Simulation summary

According to ωB97M-V/SMD//B3LYP-D4, the second transition state in the aqueous cleavage of the Si-Cl bond of SiCl2(OH)-Cl by HF2⁻ (3 further explicit waters, etchant at 1 mol/L, associative path; at this point: Si-Cl breaks) has a WBI(Si–Cl_leaving) of 0.32, an IAO net charge q(Si) of the central atom of 1.55 e and an IAO atomic charge on the departing Cl atom of -0.66 e.

At the ωB97M-V/SMD//B3LYP-D4 level, the intermediate in the aqueous cleavage of the Si-Cl bond of SiH(SiH3)2-Cl (a cluster model of silicon after a halogen's etch) by F⁻ (3 further explicit waters, etchant at 1 mol/L, associative path; at this point: adduct) shows a WBI(Si–Cl_leaving) of 0.23, an IAO net charge q(Si) of the central atom of 0.64 e, an IAO atomic charge on the departing Cl atom of -0.70 e and a Wiberg bond index (WBI) for the new Si-F bond of 0.49.

According to ωB97M-V/SMD//B3LYP-D4, the second transition state in the aqueous cleavage of the Si-Cl bond of SiCl3-Cl by water (helped by HF) (3 further explicit waters, etchant at 1 mol/L, associative path; at this point: Si-O forms) has a WBI(Si–Cl_leaving) of 0.73, an IAO net charge q(Si) of the central atom of 1.30 e, an IAO atomic charge on the departing Cl atom of -0.43 e and a forming-bond Si–O Wiberg index of 0.05.

According to ωB97M-V/SMD//B3LYP-D4, the intermediate in the aqueous cleavage of the Si-Cl bond of Si(SiH3)3-Cl (a cluster model of silicon after a halogen's etch) by F⁻ (6 further explicit waters, etchant at 1 mol/L, associative path; at this point: adduct) has a WBI(Si–Cl_leaving) of 0.31, an IAO net charge q(Si) of the central atom of 0.42 e, an IAO atomic charge on the departing Cl atom of -0.67 e and a Wiberg bond index (WBI) for the new Si-F bond of 0.41.

At the ωB97M-V/SMD//B3LYP-D4 level, the second transition state in the aqueous cleavage of the Si-Cl bond of Si(SiH3)3-Cl (a cluster model of silicon after a halogen's etch) by water (3 further explicit waters, in pure water, associative path; at this point: Si-Cl breaks and H transfer) shows a WBI(Si–Cl_leaving) of 0.29, an IAO net charge q(Si) of the central atom of 0.36 e and an IAO atomic charge on the departing Cl atom of -0.68 e.

At the ωB97M-V/SMD//B3LYP-D4 level, the third transition state in the aqueous cleavage of the Si-Cl bond of SiCl3-Cl by water (helped by HF) (3 further explicit waters, etchant at 1 mol/L, associative path; at this point: Si-F breaks and 2 H transfers) shows a WBI(Si–Cl_leaving) of 0.72, an IAO net charge q(Si) of the central atom of 1.28 e and an IAO atomic charge on the departing Cl atom of -0.42 e.

According to ωB97M-V/SMD//B3LYP-D4, the intermediate in the aqueous cleavage of the Si-Cl bond of Si(OSiH3)2(OH)-Cl (a cluster model of SiO2 with leftover Cl) by acid hydrolysis with H3O⁺ (3 further explicit waters, etchant at 1 mol/L, associative path; at this point: adduct) has a WBI(Si–Cl_leaving) of 0.56, an IAO net charge q(Si) of the central atom of 1.79 e and an IAO atomic charge on the departing Cl atom of -0.52 e.

According to ωB97M-V/SMD//B3LYP-D4, the intermediate in the aqueous cleavage of the Si-Cl bond of SiCl3-Cl by acid hydrolysis with H3O⁺ (3 further explicit waters, etchant at 1 mol/L, associative path; at this point: adduct) has a WBI(Si–Cl_leaving) of 0.81, an IAO net charge q(Si) of the central atom of 1.23 e, an IAO atomic charge on the departing Cl atom of -0.36 e and a Wiberg bond index (WBI) for the new Si-O bond of 0.42.